Simulation summary

Task: estimate the DFT-r2SCAN result for Sc7Ru2Se2 (Imm2, no. 44).
Answer: volume 20.2 Å³/atom